Computed values

substrate-free ZrO2 film 8 cation layers thick, cut parallel to the (011) plane of the monoclinic P21/c crystal, with 1 HCl taken up on each face per 38 Å² cell
functional: one-shot HSE06 on r²SCAN+rVV10 orbitals and geometries
remark: this method missed its lab check; sensitive to the arrangement of H; the k-mesh can miss a band edge
ionization energy from the bulk VBM averaged over both surfaces: 8.73 eV

substrate-free HfO2 film 6 cation layers thick, cut parallel to the (010) plane of the monoclinic P21/c crystal, with 1 × (3 O replaced by 2 N) on each face per 26 Å² cell
functional: HSE06 on r²SCAN+rVV10 geometries
remark: this method missed its lab check; the k-mesh can miss a band edge
ionization energy from the bulk VBM averaged over both surfaces: 9.02 eV

unsupported 5-cation-layer (111) slab cleaved from ferroelectric o-Hf0.5Zr0.5O2 (Pca21), polar axis c, Hf and Zr in alternate planes, at +3% biaxial strain, with 1 × (OH⁻ added on the positive face and H⁺ added on the negative face) per 48 Å² cell
functional: r²SCAN+rVV10
remark: the same calculation in HSE06 missed its lab check; sensitive to the arrangement of H; the k-mesh can miss a band edge
ionization energy (IE) from the bulk VBM at the face with positive polarization charge: 7.09 eV
bulk-based ionization potential (IP) of the negative polar face: 6.16 eV